DFT results

Co (P63/mmc), close-packed steps (A and B in turn) on the (0001) surface, unreconstructed, one layer high, from the vicinal (0 1 -1 10) surface with terraces 10.6 Å wide, mean of two alternating steps, mean over the Co atoms with 7 neighbours within 2.92 Å by PBEsol -> outward displacement from the bulk site (normal to the vicinal surface) -0.11 Å, mean change in its bond lengths from the bulk -1.9 %, centre of its occupied d states (relative to the Fermi level) -1.99 eV, atomic magnetic moment 1.80 μB
tetragonal O2 Ru1(101) (P4<sub>2</sub>/mnm), rutile form, slab 15.3 Å thick, relaxed with (1×1) periodicity, cleavage between atomic layers separated by 0.99 Å, top and bottom terminated by O, for the oxygen atom closest to the vacuum by r2SCAN -> outward displacement from the bulk site -0.08 Å, lateral displacement from the bulk site 0.09 Å, Bader charge -0.84 e, shortest O-Ru distance 1.855 Å
NiAl (Pm-3m), kink in the step along [1-11] on the (110) surface, unreconstructed, from the vicinal (10 7 -2) surface with kinks 11.6 Å apart and terraces 8.5 Å wide, the sort of kink that has 0.5 fewer Al atoms than the crystal and its terraces would have, mean over the Al atoms with 8 neighbours within 2.98 Å by PBEsol -> outward displacement from the bulk site (normal to the vicinal surface) -0.06 Å, mean change in its bond lengths from the bulk -0.8 %
NiSi2, open step along [11-2] on the (111) surface, fluorite structure, unreconstructed, terrace ending in a whole Si-Ni-Si layer, one layer high, from the vicinal (375) surface with terraces 9.5 Å wide, second lowest-energy edge termination in PBEsol at midway chemical potentials, whose least coordinated atom is Si with 5 neighbours, stoichiometric, for the Si atom with 5 neighbours within 2.80 Å by PBEsol -> outward displacement from the bulk site (normal to the vicinal surface) -0.09 Å, mean change in its bond lengths from the bulk -2.6 %
tetragonal O2 Sn1(110) (P4<sub>2</sub>/mnm), structure type: rutile, slab thickness: 16.8 Å, surface cell: 1×1 (relaxed), atomic plane spacing at cut: 0.75 Å, termination: O (both sides), atom: Sn, depth below outermost atom: 1.45 Å by r2SCAN -> outward displacement from the bulk site -0.09 Å, lateral displacement from the bulk site 0.00 Å, Bader charge 2.50 e, shortest Sn-O distance 1.99 Å
orthorhombic N2 O1 Si2(110) (Cmc2<sub>1</sub>), sinoite, axes c < b < a, 1×1 relaxed cell, 18.7 Å slab, cut where adjacent atomic planes are 1.47 Å apart, N outermost at both surfaces, for the Si atom 0.41 Å below the outermost atom by r2SCAN -> outward displacement from the bulk site -0.39 Å, lateral displacement from the bulk site 0.20 Å, Bader charge 3.02 e, shortest Si-O distance 1.596 Å
orthorhombic Si2 Zr1(001) (Cmcm), C49 structure, axes c < a < b, 18.3 Å slab, relaxed in the 1×1 cell, cut between atomic planes 1.83 Å apart, with Zr and Si outermost on both sides, for the Si atom 1.88 Å below the outermost atom by r2SCAN -> outward displacement from the bulk site 0.08 Å, lateral displacement from the bulk site 0.02 Å, Bader charge -0.57 e, shortest Si-Si distance 2.475 Å
MgAl2O4 (Fd-3m), (111) surface, spinel structure, 18.7 Å slab, relaxed in the 1×1 cell, a corrugated cut whose sides interlock by 0.65 Å, with Mg outermost on one side and O on the other, on the side cut with Mg outermost, for the O atom 0.99 Å below the outermost atom by r2SCAN (remark: may depend on the slab's thickness) -> outward displacement from the bulk site (the lower of its 2 distinct values) -0.10 Å, outward displacement from the bulk site (the higher of its 2 distinct values) 0.02 Å, lateral displacement from the bulk site (the lower of its 2 distinct values) 0.06 Å, lateral displacement from the bulk site (the higher of its 2 distinct values) 0.23 Å, Bader charge (the lower of its 2 distinct values) -1.70 e, Bader charge (the higher of its 2 distinct values) -1.67 e